Simulation summary

r²SCAN+rVV10 gives a gain peak (mostly the umbrella of CH3 bonded to Si) in the infrared difference spectrum (after less before, reacting groups only, field normal to the surface, 20 cm-1 line width) of the step Si-H* + SiMe3(NMe2) → Si-SiMe3* + HNMe2 on H–Si(100)(2×1) with one Si–H bond per dimer atom (1.2 nm² surface cell) (remark: the product may have lower forms) a harm. freq. of 1256 cm-1.
HSE06 gives Si on the N site in beta-silicon nitride (space group P6_3/m, #176) (N site surrounded by 3 Si atoms averaging 1.73 Å away, m_tot(q = +1) = 0 μB, m_tot(q = 0) = 1 μB) (remark: one charge is never the lowest (negative U); such values missed their lab check) a photoluminescence linewidth at 0 K for recombination of a conduction-band electron with the defect in charge state +1 of 0.49 eV and an emission linewidth at 0 K for hole capture by the 0 charge state of 0.44 eV.
LAK on r²SCAN geometries gives an O atom (bonded to 2 In and 2 Ga at 1.85 to 2.49 Å) in amorphous phase of InGaZnO4 (270 K/ps quench) (defect-free, melt-quenched sample 5) (remark: such values missed their lab check; a learned potential made the glass) a ¹⁷O NMR quadrupolar coupling parameter C_Q of 3.02 MHz.
optB88-vdW//rev-vdW-DF2 gives CO2/Mo(321) (remark: the same calculation in rev-vdW-DF2 missed its lab check on binding energies) a Gibbs adsorption energy within the harmonic approximation at 200 °C and 10 Pa of -0.88 eV, a Gibbs adsorption energy within the harmonic approximation at 300 °C and 10 Pa of -0.63 eV and a Gibbs adsorption energy within the harmonic approximation at 400 °C and 10 Pa of -0.39 eV.
binary-encounter-Bethe (BEB) theory on Hartree-Fock orbitals with an ωB97M-V threshold gives gaseous TiCl(OEt) (name: chloro(ethoxo)titanium) (remark: not checked against measurements; Hartree-Fock's electronic state may differ from DFT's) a Maxwellian electron-impact ionization rate coefficient at T_e = 2 eV of 4.1e-16 m³/s, a Maxwellian electron-impact ionization rate coefficient at T_e = 3 eV of 2.9e-15 m³/s, a Maxwellian electron-impact ionization rate coefficient at T_e = 5 eV of 1.8e-14 m³/s and a Maxwellian electron-impact ionization rate coefficient at T_e = 10 eV of 9.2e-14 m³/s.
PBE0-D3(BJ) gives the gas-phase reaction ScCp2(iPr) → ScCp2 + iPr (remark: not checked against measurements) a bond dissociation enthalpy (BDE) at 298 K of 210.8 kJ/mol and a ΔS_rxn at 298 K and 1 bar of 214 J/(mol K).
ωB97X-D3(BJ) predicts that gaseous PdF2⁻ (doublet, anion of: palladium difluoride) has a central atom–ligand distance d(Pd–F) of 2.019 Å and a F-Pd-F bond angle of 180 °.
r²SCAN+rVV10//rev-vdW-DF2 gives cyclo[CH2CH2CHCHCH] adsorbed on Si-terminated TaSi2(10-12) (remark: the same calculation in rev-vdW-DF2 missed its lab check) a formation energy relative to CH4(g) and H2(g) of 4.56 eV.
HSE06 predicts that a N interstitial complexed with a H interstitial in 4H-silicon carbide (charge-state-specific ground-state geometry) (remark: not checked against measurements) has a lowest principal value of the force dipole tensor at defect charge q = 0 (positive when it dilates the crystal) of 9.3 eV, a middle principal value of the elastic dipole tensor P_ij at q = 0 (positive = expands the crystal) of 10.4 eV and an elastic dipole tensor, max. principal value (q = 0, > 0 for expansion) of 34.6 eV.
r²SCAN-D4//ωB97X-D3(BJ) gives the gas-phase dissociative ionization e⁻ + HfCl3(NEtMe) → HfCl2(NEtMe)⁺ (rearranged) + Cl + 2 e⁻ (remark: not checked against measurements) a minimum energy thermochemically required for the reaction at 0 K of 11.74 eV.
transition-state theory on rev-vdW-DF2//r²SCAN+rVV10 gives (benzene)(1,3-cyclohexadiene)ruthenium adsorbed on a full inhibitor layer of acetic acid (bound by AcOH + OH* → C2H3O2* + H2O; 3.4 per nm²) on non-crystalline SiO2 with 4.1 surface OH groups per square nanometer (surface cell area 1.45 nm²) (remark: not checked against measurements; one patch of a glass that a learned potential made; the slab has a lower form; with estimated vibrations) an Arrhenius activation energy of molecular desorption at 250 °C of 0.55 eV, a base-10 logarithm of the rate constant for desorption of the intact molecule in s⁻¹ at 150 °C of 11.3 and a base-10 logarithm of the rate constant for desorption of the intact molecule in s⁻¹ at 250 °C of 12.6.
vdW-DF2 predicts that Ti(OiPr)4 adsorbed on TiN(111), with a full layer of O in the places of the next N (associative (non-dissociative) adsorption at 0.68 nm⁻²) (remark: an idealized termination; a bond of the surface opens) has a shortest adsorbate–surface O–Ti distance of 2.19 Å.